Computed values

[hybrid DFT (HSE06)] SnMg2GeP4 (I-4, tetragonal): calculated band gap = 2.27 eV
[hybrid DFT (HSE06)] KCsI2 (R-3m, rhombohedral): calculated band gap = 4.94 eV
[DFT (r2SCAN)] Sc14LiNa6As7S14 (R-3, rhombohedral): calculated band gap = 0.43 eV
[DFT (r2SCAN)] HfTiO4 (hafnium titanate) (P2/c, monoclinic): calculated band gap = 3.65 eV [measured: HfTiO4 (orthorhombic, Pbcn): optical gap = 3.42 eV (film, annealed, indirect allowed transition, XPS Hf:Ti 0.38:0.62, optical absorption)]